Calculated properties

According to r²SCAN, Ti11B18C2 (P-6m2) has a volume of 9 Å³/atom.
According to HSE, Al2 Mn1 O5 (Cmcm) has a volume of 10 Å³/atom.
At the HSE06+D3 level, Mn1 Sb2 Se5 (P2<sub>1</sub>/m) shows a volume of 25 Å³/atom.
According to r2SCAN+rVV10, Rb2HfTaTe6 (Fm-3m) has a volume of 34 Å³/atom.
According to r2SCAN+U, Co2 Ge1 O6 Sr1 (R-3) has a volume of 12 Å³/atom.
At the r2SCAN+rVV10 level, Mg3 N2 Se2 V1 (P2<sub>1</sub>/c) shows a volume of 15 Å³/atom.
According to r2SCAN+U, IrV2O5 (Pmn21) has a volume of 10 Å³/atom.
At the r²SCAN level, Cu3 In1 O6 (C2/m) shows a volume of 12 Å³/atom.
At the r²SCAN level, Co1 La1 Si2 (R-3m) shows a volume of 18 Å³/atom.
According to r2SCAN+rVV10, Na1 Sc1 Te2 (R-3m) has a volume of 28 Å³/atom.
At the r²SCAN level, Ba1 Te6 W1 Y2 (P2<sub>1</sub>/m) shows a volume of 37 Å³/atom.
According to r2SCAN+U, Nb1 Ni1 O5 Y1 (P-1) has a volume of 12 Å³/atom.
At the r²SCAN level, Ag1 Si1 Ta3 (P2<sub>1</sub>/m) shows a volume of 17 Å³/atom.
At the r²SCAN level, Ni3Pd2Cu (P4/mmm) shows a volume of 12 Å³/atom.
At the r2SCAN+rVV10 level, Ga1 O1 P1 Zn1 (P6<sub>3</sub>mc) shows a volume of 16 Å³/atom.
At the r²SCAN level, Ba1 O2 Zr1 (P4/mmm) shows a volume of 18 Å³/atom.